Cu2Sc4O [I4/mmm, no. 139] by r²SCAN → volume per atom 17.2 Å³/atom
CoZrSi [Pnma, no. 62] by r²SCAN → volume per atom 14.8 Å³/atom